{"formula": "Sc at the Σ17 (410)[001] symmetric tilt grain boundary in fcc Cu", "case": "substituting for Cu, 3.79 solute atoms per nm²", "xc": "r²SCAN", "shortest Sc-Cu distance [Å]": 2.70, "Bader charge of the Sc solute [e]": 1.63, "expansion normal to the boundary, relative to the clean one [Å]": 0.18}